Simulation summary

crystal	method	remark	result
one O atom on free-standing graphene with a four-atom hole (one C and its three neighbours) whose 6 rim atoms each carry one H	r2SCAN+rVV10	not checked against measurements; roughly relaxed, and needn't be a minimum or a saddle	energy at the narrowest point of the widest pore, relative to the free atom -0.52 eV
lone gallium atom on a free-standing one-layer InSe membrane with one missing Se atom in the top face	r2SCAN+rVV10	this method missed its lab check	transition-state energy for penetration relative to the free atom -0.32 eV; energy change on moving one Ga atom from the bulk to the transition state for crossing the sheet 2.71 eV; transition-state energy for passing through the sheet, relative to an adatom on the pristine sheet 0.71 eV
one Re atom on free-standing monolayer 1T-PtS2 with one S vacancy in the upper face	rev-vdW-DF2 on r2SCAN+rVV10 geometries	the same calculation in r2SCAN+rVV10 missed its lab check; the saddle is unconfirmed	transition-state energy for penetration relative to the free atom -1.11 eV
Sr single atom + V_S(top) + V_S(bottom), same column, in free-standing 1H-NbS<sub>2</sub> monolayer	r2SCAN+rVV10 on rev-vdW-DF2 geometries	this method missed its lab check; noisy, as this method makes the sheet falsely magnetic	transition-state energy for penetration relative to the free atom -1.49 eV; transition-state energy for passing through the sheet, relative to an adatom on the pristine sheet 3.83 eV
one Sr adatom on free-standing monolayer 1H-MoS<sub>2</sub> with three vacant S columns around one ring	rev-vdW-DF2 on r2SCAN+rVV10 geometries	the same calculation in r2SCAN+rVV10 missed its lab check	transition-state energy for penetration relative to the free atom 0.11 eV; transition-state energy for passing through the sheet, relative to an adatom on the pristine sheet 1.42 eV